Simulation summary

| compound | system | theory | remark | result |
|---|---|---|---|---|
| single Nb adatom at a close-packed step on vicinal Au(100) | - | transition-state theory on r2SCAN+rVV10 | this method missed its lab check on barriers; a lower site may have been missed; the adatom is metastable, as it's lower once it enters or rearranges the surface; the prefactor is assumed, and may be tenfold off | rate per path of hopping along the step's foot (25 °C) 48000 s⁻¹; rate per path of hopping along the step's foot (100 °C) 2.6e+06 s⁻¹; rate per path of hopping along the step's foot (250 °C) 2.6e+08 s⁻¹; rate per path of hopping along the step's foot (400 °C) 3.6e+09 s⁻¹ |
| reaction Ir(EtCp)(chd)* → Ir(cyclo[CH2CHCHCHCHCH])(EtCp)* + H* on Ir(100) | chd: 1,3-cyclohexadiene | harmonic transition-state theory on r2SCAN+rVV10//rev-vdW-DF2 | the same calculation in rev-vdW-DF2 missed its lab check on barriers; an adsorbate's ring lies on the surface, and has nearly left its metal | log10 of the backward rate constant in s⁻¹ (300 °C, per site at unit coverages) -31.1 |
| LiF(100) | ligand transfer F* + CF3COOH → CF3COO* + HF, which hands CF3COO to a top Li atom (originally bonded to 5 F), 1.18 nm² cell | r2SCAN+rVV10 | the ligand ends on another atom | O-Li distance in the product between the atoms that were meant to bond 3.86 Å |
| amorphous Ir45Ta55 with one added Sn atom | largest interstitial voids as initial sites, relaxed, arithmetic mean over sites | PBEsol on r2SCAN geometries | not checked against measurements; a learned potential made the glass; other atoms move most in some hops | solution energy at the easiest hop's saddle (against bulk Sn) 2.19 eV |